Task: estimate the HSE06 result for In3GaSb2P2 (space group Amm2) (remark: doubtful: it includes the strain energy of another functional's geometry).
Answer: mixing enthalpy with respect to Amm2 In3GaSb4 and Amm2 In3GaP4 60.12 meV/atom